First-principles data

Calculations on the reaction O-H* + Ru(tmm)(CO)3 → O-Ru(CO)3(tmm·H)* (Ru(tmm)(CO)3 = tricarbonyl(trimethylenemethane)ruthenium) at a full inhibitor layer of butanoic acid (bound by nPrCOOH + OH* → C4H7O2* + H2O; 0.7 per nm²) on methylated amorphous SiO2 (a model of SiOCH), with 2.8 Si-CH3 and 1.4 OH per nm² (1.45 nm² cell, gas at 10 Pa) with transition-state theory on optB88-vdW//r²SCAN+rVV10 (remark: not checked against measurements; one patch of a glass that a learned potential made; the slab may have a lower form; with estimated vibrations) yield a log10 of the rate constant of the reaction from the adsorbed state in s⁻¹ (250 °C) of -11.8.